Computed values

Task: estimate the a learned potential, on slabs that it relaxed and DFT didn't result for KHf12B16Bi7 (space group No. 156).
Answer: ⟨γ⟩_Wulff (MLIP-relaxed slabs, not DFT-relaxed) 0.51 J/m2, area fraction of the dominant facet family in the Wulff shape (MLIP-relaxed slabs, no DFT relaxation) 79 %, Wulff shape flatness (MLIP-relaxed slabs, no DFT relaxation) 7.95, equilibrium crystal shape (ECS) elongation from MLFF-relaxed slabs without DFT relaxation 1 and Wulff particle sphericity Ψ (surface slabs relaxed by a machine-learning force field, not DFT) 0.50

Q: What does r2SCANh give for Li24Zr15N28 (space group P3)?
A: The atomic volume is 11 Å3/atom.

Q: What does r2SCAN give for KCa6O6(O2) (space group No. 14)?
A: The mean surface energy of the equilibrium morphology is 0.27 J/m2, the surface area fraction of the dominant form on the equilibrium crystal shape is 69 %, the Wulff shape flatness is 4.46, the degree of elongation of the equilibrium particle shape is 1.03, the equilibrium morphology sphericity is 0.62 and the formation energy of a 5 nm nanoparticle is -2.662 eV atom⁻¹.

Q: What does r2SCAN+rVV10 give for As2Te3 (space group P-3c1)?
A: The magnetic moment is 0.0 Bohr magnetons per atom.

Task: estimate the r2SCAN result for a Ni2Pt8Cu3Zn2Al(100) slab (space group No. 123).
Answer: WF 4.7 eV

Q: What does r2SCAN give for a Ti9Ir7N2(100) slab (space group No. 221)?
A: The γ_surf is 2.3 J/m2.

Task: estimate the DD-r2SCANH with spin-orbit coupling result for SrMgTe2 (space group R-3m).
Answer: Eg^dir − Eg (DD-r2SCANH) 0.58 eV

Task: estimate the r2SCAN result for Nb4Al4Si4C11 (space group No. 156).
Answer: calculated density 4.74 g cm⁻³, energy relative to the most stable decomposition products 64 meV/atom, crystal binding energy relative to isolated atoms 6.53 eV atom⁻¹ and DOS at EF 0.07 per eV per atom